DFT results

crystal & case & method & remark & result \\
\hline
surface-bound BBB on silicon-terminated tetragonal MoSi2(112) & - & rev-vdW-DF2 & - & nearest-neighbour B_ads–Si_surf distance 1.94 Å; nearest-neighbour B_ads–Mo_surf distance 2.41 Å; longest boron-boron bond length in the adsorbate 1.68 Å \\
BH3 adsorbed on clean Si(100)-(2×2), primitive cell, buckled dimers & not dissociated, surface concentration 0.85E14 cm-2 & r2SCAN+rVV10 & partly dissociated, with a bond stretched by over 18% & shortest interfacial B-Si bond, adsorbate B to substrate Si 2.03 Å; shortest interfacial H-Si bond, adsorbate H to substrate Si 1.61 Å; largest change in d(B–H) from the free to the adsorbed molecule 0.233 Å \\
BC adsorbed on the (111) facet of CoSi2 with Si as the terminating layer & - & rev-vdW-DF2 & - & nearest-neighbour B_ads–Si_surf distance 1.93 Å; nearest-neighbour B_ads–Co_surf distance 2.00 Å; nearest-neighbour C_ads–Si_surf distance 1.78 Å; nearest-neighbour C_ads–Co_surf distance 1.98 Å; adsorbate B–C bond length 1.49 Å \\
BN on Si-terminated C54-TiSi2(111) & - & rev-vdW-DF2 & the surface itself rearranges & nearest-neighbour B_ads–Si_surf distance 2.04 Å; nearest-neighbour B_ads–Ti_surf distance 2.26 Å; nearest-neighbour N_ads–Si_surf distance 1.75 Å; nearest-neighbour N_ads–Ti_surf distance 2.11 Å; adsorbate B–N bond length 1.41 Å \\